- AlCoMg2 (P63/mmc, No. 194): r²SCAN density of states within about 0.2 eV of the Fermi level 0.737 states/eV per atom